DFT results

Formula; Space group; System; Method; Result
Al2NP; R3m; ε_biax = +2.4% in the (0001) plane; DFT-PBEsol; "energy relative to the unstrained structure 10.38 meV atom⁻¹; average of the two in-plane principal stresses (tension taken as positive) 4.814 GPa"
ferroelectric orthorhombic zirconium dioxide; -; uniaxially strained by +1.5% along [001]; rigid-ion Morse (force field); "energy relative to the unstrained structure 3.413 meV atom⁻¹; applied uniaxial stress (σ > 0 for tension) 6.391 GPa"